Simulation summary

With DFT-PBE, we obtain for monoclinic VMoCoNi<sub>3</sub> (No. 5) an avg. distance from Ni to its 12 NNs of 2.558 Å and an avg. distance from Co to its 12 NNs of 2.557 Å.